Calculated properties

We ran HSE06@PBE on Zr2HfO6 (space group I4/mmm) (P = 3 GPa) and found that its theoretical min. direct gap is 5.577 eV.